DFT results

1. Sc2Pd3Sn [P-3m1]: r2SCAN meta-GGA shear modulus μ 38 GPa, elastic modulus (E) 104 GPa